DFT results

compound, space group, system, theory, net moment [μB per atom]
Co₂NiIr₂Al₅, "P1, triclinic", Cm order, HSEsol, 0.23